According to PET-OMAD-S (machine-learned potential), HfTi4NbN6 (#123) has a formation energy per atom of -1.81 eV per atom.